First-principles data

crystal & case & method & lattice strain Δd/d$_0$ of the (001) planes [%] \\
\hline
gamma-AlTi & -1.5% (001) biaxial strain & GGA-PBEsol & 1.533 \\